At the GGA-PBEsol level, RbAlS2 (Ama2) (remark: without LO-TO splitting) shows a top optical phonon of 530 cm-1.

At the PET-OMat-S (machine-learned potential) level, ST12 Ge ((100) biaxial strain, ε_∥ = +3%, ε_⊥ = 0) shows an energy relative to the unstrained cell of 15.07 meV/atom and a mean in-plane stress, positive in tension of 3.411 GPa.

According to r2SCAN meta-GGA, rhombohedral CsHgAs₃O₆ (R3) has a volume of 20.1 Å³/atom.

According to DFT-LDA, orthorhombic ZrV₅ (Cmmm) has a density of states within about 0.2 eV of the Fermi level of 1.725 states/eV per atom.